BaSrZrMnO₆ (Pmmm, #47) by DFT-r2SCAN (remark: not the ground state; doubtful: it includes the strain energy of another functional's geometry) → energy of mixing from Sr2ZrMnO6 and Ba2ZrMnO6 in the P4/mmm structure 3.371 meV/atom
TaWSi₄ (Cmmm, #65), (010) slab, 8.0-Å-thick slab by DFT-PBEsol → surface energy 2.43 J/m²
ZrS₂, ultrathin sheet, biaxially strained in-plane by -0.75% by DFT (LDA) → ionization potential 6.48 eV
h-BN-type MgO, (10-10) slab, 9.1-Å-thick slab by rSCAN → electron affinity 2.04 eV [measured: MgO (rocksalt, Fm-3m): electron affinity = 0.85 eV (300 K)]
In₂PAs (R3m, #160), neutral P antisite on the In site (next to 3 As and 1 P), calculated in a cell of 28 atoms by DFT-PBE → mean outward shift of the defect site's first shell of neighbours -0.127 Å, largest shift of a host atom 0.134 Å
CuSe (Pmmn, #59), ultrathin sheet, number of layers: 2 by r2SCAN+rVV10 → work function 5.13 eV
GeSiO₄ (Cmmm, #65), (100) slab, 12.1-Å-thick slab by DFT (LDA) → ionization potential 8.44 eV
PtPI (P3m1), sheet, 2 layers by DFT (LDA) (remark: doubtful) → work function 4.25 eV